Simulation summary

Crystal	Space group	System	Method	Remark	Result
wurtzite aluminum nitride	-	mercury atom occupying an aluminum lattice site, most stable configuration of each charge state	hybrid DFT (HSE06)	not checked against measurements	relaxation volume at charge -1, Fermi level at the top of the valence band 11.6 Å3; relaxation volume for q = -1, E<sub>F</sub> at the CBM 4.6 Å3; strain derivative of the defect formation energy, dE_f/dε, for biaxial tension in the (001) plane, q = -1, E<sub>F</sub> at the VBM -305 meV/%; dE_f/dε (uniaxial stress ∥ [100], tensile ε > 0, q = -1, E<sub>F</sub> = E<sub>VBM</sub>) -108 meV/%
bixbyite In2O3	Ia-3	interstitial H, in the lowest form on its migration path	DFT (r2SCAN)	not checked against measurements	relaxation volume at charge +1, Fermi level at the top of the valence band 3.8 Å3; relaxation volume for q = +1, E<sub>F</sub> at the CBM 9.2 Å3
rocksalt titanium carbide	Fm-3m, no. 225	manganese atom occupying a titanium lattice site	DFT (PBEsol)	not checked against measurements	trace of the relaxation volume tensor -3.3 Å3; solute local moment 2.0 μB; ΔM<sub>tot</sub> (defective minus pristine cell) 2.4 μB; dE_f/dε for biaxial strain in the (001) plane, tension positive 86 meV/%; strain derivative of the defect formation energy under uniaxial tension along [100] 35 meV/%
m-zirconium dioxide	-	niobium atom occupying a zirconium lattice site, most stable configuration of each charge state	DD-r²SCAN	not checked against measurements	relaxation volume at charge +1, Fermi level at the top of the valence band -5.0 Å3; relaxation volume for q = +1, E<sub>F</sub> at the CBM -4.7 Å3; strain derivative of the defect formation energy, dE_f/dε, for biaxial tension in the (001) plane, q = +1, E<sub>F</sub> at the VBM 113 meV/%; dE_f/dε (uniaxial stress ∥ [100], tensile ε > 0, q = +1, E<sub>F</sub> = E<sub>VBM</sub>) 66 meV/%
B2 ruthenium aluminide	Pm-3m, no. 221	gold atom occupying an aluminum lattice site	DFT (PBEsol)	not checked against measurements	trace of the relaxation volume tensor 4.7 Å3; dE_f/dε for biaxial strain in the (001) plane, tension positive -67 meV/%; strain derivative of the defect formation energy under uniaxial tension along [100] -23 meV/%
baddeleyite-type hafnia	-	iron interstitial defect, most stable configuration on the diffusion path	DFT (r2SCAN)	a rival form or path lies close; not checked against measurements	relaxation volume at charge +3, Fermi level at the top of the valence band 6.8 Å3; relaxation volume for q = +3, E<sub>F</sub> at the CBM 9.4 Å3
rhodium silicide (RhSi)	P2<sub>1</sub>3, no. 198	oxygen interstitial defect	DFT (r2SCAN)	-	ΔV<sub>rel</sub>, 216-site supercell 13.6 Å3; shortest defect–Si distance 1.72 Å; QTAIM charge of the O defect atom -1.59 e
niobium disilicide (NbSi<sub>2</sub>)	P6<sub>2</sub>22, no. 180	copper atom occupying a niobium lattice site	DFT (r2SCAN)	-	ΔV<sub>rel</sub>, 243-site supercell -2.7 Å3; shortest defect–Si distance 2.56 Å; Δr(Cu), displacement of the defect atom from the site centre 0.11 Å; QTAIM charge of the Cu defect atom 0.10 e
AlOs	Pm-3m, no. 221	V_Os–N complex, 2 Al and 3 Os around the nitrogen atom	DFT (r2SCAN)	rough, from a coarse k-mesh	trace of the relaxation volume tensor 4.7 Å3
4H-silicon carbide	P6<sub>3</sub>mc, no. 186	gold interstitial defect, most stable configuration of each charge state	DD-r²SCAN	not checked against measurements	relaxation volume at charge +1, Fermi level at the top of the valence band 17.7 Å3; relaxation volume for q = +1, E<sub>F</sub> at the CBM 18.2 Å3; strain derivative of the defect formation energy, dE_f/dε, for biaxial tension in the (001) plane, q = +1, E<sub>F</sub> at the VBM -499 meV/%; lowest slope of formation energy vs. tensile strain among defect orientations, uniaxial stress along [100], charge +1, Fermi level at the valence band maximum -202 meV/%; maximum strain derivative of the defect formation energy over orientations, uniaxial tension along [100], charge state +1, Fermi level at the VBM -197 meV/%
CaF2-type nickel disilicide	-	germanium atom occupying a silicon lattice site	DFT (PBEsol)	not checked against measurements	trace of the relaxation volume tensor 3.3 Å3; dE_f/dε for biaxial strain in the (001) plane, tension positive -19 meV/%; strain derivative of the defect formation energy under uniaxial tension along [100] -6 meV/%
molybdenum (Mo)	Im-3m, no. 229	substitutional tungsten impurity	DFT (r2SCAN)	-	ΔV<sub>rel</sub>, 216-site supercell 0.3 Å3; shortest defect–Mo distance 2.73 Å; QTAIM charge of the W defect atom -0.18 e
C54-titanium disilicide	-	rhenium atom occupying a titanium lattice site	DFT (r2SCAN)	not checked against measurements	trace of the relaxation volume tensor -5.8 Å3; dE_f/dε for biaxial strain in the (001) plane, tension positive 87 meV/%; strain derivative of the defect formation energy under uniaxial tension along [100] 43 meV/%
MgO	Fm-3m	P on O's site, in its lowest form at each charge	DD-r²SCAN	not checked against measurements	relaxation volume at charge -1, Fermi level at the top of the valence band 24.6 Å3; relaxation volume for q = -1, E<sub>F</sub> at the CBM 14.2 Å3; strain derivative of the defect formation energy, dE_f/dε, for biaxial tension in the (001) plane, q = -1, E<sub>F</sub> at the VBM -388 meV/%; dE_f/dε (uniaxial stress ∥ [110], tensile ε > 0, q = -1, E<sub>F</sub> = E<sub>VBM</sub>) -182 meV/%
hafnium disilicide (HfSi<sub>2</sub>)	Cmcm, no. 63	antisite hafnium on the silicon sublattice, Si 4c site with nearest-neighbor Si at 2.58 Å	DFT (r2SCAN)	-	ΔV<sub>rel</sub>, 216-site supercell 11.6 Å3; shortest defect–Si distance 2.68 Å; Δr(Hf), displacement of the defect atom from the site centre 0.11 Å; QTAIM charge of the Hf defect atom 1.15 e
hexagonal gallium nitride	-	germanium atom occupying a nitrogen lattice site, most stable configuration of each charge state	hybrid DFT (HSE06)	not checked against measurements	relaxation volume ΔV<sub>rel</sub> of the 0 charge state 18.3 Å3; strain derivative of the formation energy in charge state 0 under tensile biaxial strain in the (001) plane -294 meV/%; rate of change of the formation energy with uniaxial-stress tensile strain along [100], q = 0, lowest value over orientations -143 meV/%; strain derivative of the defect formation energy for uniaxial stress along [100] (tensile strain positive), charge state 0, maximum over defect orientations -78 meV/%
ordered Hf<sub>0.5</sub>Zr<sub>0.5</sub>O<sub>2</sub>	Pc, no. 7	arsenic interstitial defect, ordered alloy, lowest-energy configuration along the migration path	DFT (r2SCAN)	a rival form or path lies close; not checked against measurements	relaxation volume at charge -1, Fermi level at the top of the valence band 23.1 Å3; relaxation volume for q = -1, E<sub>F</sub> at the CBM 21.0 Å3
palladium silicide (Pd<sub>2</sub>Si)	P-62m, no. 189	antisite palladium on the silicon sublattice, 2c sublattice of Si	DFT (r2SCAN)	the crystal distorts easily, so it may depend on the cell; a host atom left its site as it relaxed; may depend on the cell's size	ΔV<sub>rel</sub>, 180-site supercell 12.4 Å3; shortest defect–Si distance 2.51 Å; QTAIM charge of the Pd defect atom -0.33 e
C16 copper dialuminide	-	gallium atom occupying a copper lattice site	DFT (PBEsol)	not checked against measurements	trace of the relaxation volume tensor 6.8 Å3; dE_f/dε for biaxial strain in the (001) plane, tension positive -43 meV/%; strain derivative of the defect formation energy under uniaxial tension along [100] -14 meV/%
TiSi	Pnma	C migration by the interstitial mechanism, at the highest saddle for diffusion in three dimensions, C next to 2 Ti and 3 Si	DFT (r2SCAN)	rough, from a coarse k-mesh	trace of the relaxation volume tensor 9.3 Å3
bcc tantalum	-	ruthenium–vacancy defect pair (Ru<sub>Ta</sub>–V<sub>Ta</sub>), most stable configuration on the diffusion path	DFT (r2SCAN)	the same calculation in PBEsol missed its lab check	trace of the relaxation volume tensor -13.6 Å3
Ge	Fd-3m	Bi on Ge's site at the intrinsic stacking fault on (111), charge 0, with its carrier, as in a heavily doped crystal	r²SCAN (VASP)	-	relaxation volume far from the fault 23.1 Å3
alpha-quartz silica	P3<sub>2</sub>21, no. 154	hydrogen–hydrogen defect pair (H<sub>i</sub>–H<sub>i</sub>), most stable configuration of each charge state	hybrid DFT (HSE06)	not checked against measurements	relaxation volume ΔV<sub>rel</sub> of the 0 charge state 15.3 Å3; strain derivative of the formation energy in charge state 0 under tensile biaxial strain in the (001) plane -57 meV/%; rate of change of the formation energy with uniaxial-stress tensile strain along [100], q = 0, lowest value over orientations -40 meV/%; strain derivative of the defect formation energy for uniaxial stress along [100] (tensile strain positive), charge state 0, maximum over defect orientations -21 meV/%
CuAu-type In<sub>0.5</sub>Ga<sub>0.5</sub>As	-	titanium atom occupying a gallium lattice site, chemically ordered alloy, most stable configuration at every charge state	hybrid DFT (HSE06)	not checked against measurements	relaxation volume at charge +1, Fermi level at the top of the valence band 4.3 Å3; relaxation volume for q = +1, E<sub>F</sub> at the CBM 20.9 Å3; strain derivative of the defect formation energy, dE_f/dε, for biaxial tension in the (001) plane, q = +1, E<sub>F</sub> at the VBM -68 meV/%; sensitivity of the formation energy to tensile strain along [100] of the tetragonal unit cell with transverse directions stress-free, charge state +1, E<sub>F</sub> = VBM -33 meV/%
diamond cubic silicon	Fd-3m, no. 227	nitrogen–nickel defect pair (N<sub>Si</sub>–Ni<sub>i</sub>), most stable configuration of each charge state	DFT (r2SCAN)	-	relaxation volume at charge +1, Fermi level at the top of the valence band -12.5 Å3; relaxation volume for q = +1, E<sub>F</sub> at the CBM -15.3 Å3; lowest (most negative or least positive) strain derivative of the formation energy among defect orientations, (001) biaxial tension, charge state +1, Fermi level at the valence band maximum 85 meV/%; upper bound over defect orientations of the formation energy change per unit tensile biaxial strain in the (001) plane, charge +1, Fermi level at VBM 113 meV/%; lowest slope of formation energy vs. tensile strain among defect orientations, uniaxial stress along [110], charge +1, Fermi level at the valence band maximum -6 meV/%; maximum strain derivative of the defect formation energy over orientations, uniaxial tension along [110], charge state +1, Fermi level at the VBM 89 meV/%
alpha-aluminum oxide	R-3c, no. 167	nitrogen interstitial defect, most stable configuration of each charge state	DFT (r2SCAN)	not checked against measurements	relaxation volume at charge -1, Fermi level at the top of the valence band 9.8 Å3; relaxation volume for q = -1, E<sub>F</sub> at the CBM 1.8 Å3; strain derivative of the defect formation energy, dE_f/dε, for biaxial tension in the (001) plane, q = -1, E<sub>F</sub> at the VBM -336 meV/%; lowest slope of formation energy vs. tensile strain among defect orientations, uniaxial stress along [100], charge -1, Fermi level at the valence band maximum -169 meV/%; maximum strain derivative of the defect formation energy over orientations, uniaxial tension along [100], charge state -1, Fermi level at the VBM -78 meV/%
beta-silicon nitride	-	antimony interstitial defect, most stable configuration on the diffusion path	hybrid DFT (HSE06)	not checked against measurements	relaxation volume at charge +1, Fermi level at the top of the valence band 7.5 Å3; relaxation volume for q = +1, E<sub>F</sub> at the CBM 9.7 Å3
bixbyite yttria	-	fluorine–hydrogen defect pair (F<sub>O</sub>–H<sub>i</sub>), most stable configuration of each charge state	hybrid DFT (HSE06)	the pair may not be bound; not checked against measurements	relaxation volume at charge +2, Fermi level at the top of the valence band 5.0 Å3; relaxation volume for q = +2, E<sub>F</sub> at the CBM 14.3 Å3; lowest (most negative or least positive) strain derivative of the formation energy among defect orientations, (001) biaxial tension, charge state +2, Fermi level at the valence band maximum -71 meV/%; upper bound over defect orientations of the formation energy change per unit tensile biaxial strain in the (001) plane, charge +2, Fermi level at VBM -16 meV/%; lowest slope of formation energy vs. tensile strain among defect orientations, uniaxial stress along [110], charge +2, Fermi level at the valence band maximum -36 meV/%; maximum strain derivative of the defect formation energy over orientations, uniaxial tension along [110], charge state +2, Fermi level at the VBM 7 meV/%
ZrSiO4	I41/amd	La on Zr's site, in its lowest form at each charge	HSEsol	not checked against measurements	relaxation volume at charge +1, Fermi level at the top of the valence band 17.9 Å3; relaxation volume for q = +1, E<sub>F</sub> at the CBM 21.9 Å3
cubic diamond (carbon)	-	boron–nitrogen defect pair (B<sub>C</sub>–N<sub>C</sub>), most stable configuration of each charge state	DD-r²SCAN	-	relaxation volume at charge -1, Fermi level at the top of the valence band 3.2 Å3; relaxation volume for q = -1, E<sub>F</sub> at the CBM 2.3 Å3; lowest (most negative or least positive) strain derivative of the formation energy among defect orientations, (001) biaxial tension, charge state -1, Fermi level at the valence band maximum -179 meV/%; upper bound over defect orientations of the formation energy change per unit tensile biaxial strain in the (001) plane, charge -1, Fermi level at VBM -138 meV/%; lowest slope of formation energy vs. tensile strain among defect orientations, uniaxial stress along [110], charge -1, Fermi level at the valence band maximum -170 meV/%; maximum strain derivative of the defect formation energy over orientations, uniaxial tension along [110], charge state -1, Fermi level at the VBM -1 meV/%
rhodium metal (Rh)	Fm-3m, no. 225	Ar–vacancy complex, nearest neighbors of Ar: 12 Rh	DFT (r2SCAN)	rough, from a coarse k-mesh	trace of the relaxation volume tensor 7.8 Å3
rocksalt titanium nitride	-	platinum–vacancy defect pair (Pt<sub>Ti</sub>–V<sub>Ti</sub>), most stable configuration on the diffusion path	RPBE	not checked against measurements	trace of the relaxation volume tensor 6.0 Å3